Calculated properties

DFT-r2SCAN gives KGeON [Pca21] a mean on-site interatomic force constant (IFC) for K of 51 N/m, a mean on-site interatomic force constant (IFC) for Ge of 496 N/m, a mean on-site interatomic force constant (IFC) for O of 198 N/m and a mean on-site interatomic force constant (IFC) for N of 346 N/m. DFT-r2SCAN predicts that L21 Ru2MnGa has a mean on-site interatomic force constant (IFC) for Ru of 206 N/m, a mean on-site interatomic force constant (IFC) for Mn of 187 N/m and a mean on-site interatomic force constant (IFC) for Ga of 176 N/m.